## SeOH2 in Pca21, at 6 GPa
HSE06+D3 results
computed band gap: 3.02 eV